First-principles data

| formula | space group | case | method | remark | apparent carrier concentration from the magnitude of the mean Hall coefficient at 295 K [×10²² cm⁻³] | Hall mobility at 295 K normalized to a 1 nm mean free path [cm²/Vs] |
|---|---|---|---|---|---|---|
| LaIr2B2C | I4/mmm | after r2SCAN structural relaxation | r²SCAN + Boltzmann transport with a constant mean free path | this method missed its lab check | 2.04 | 2.40 |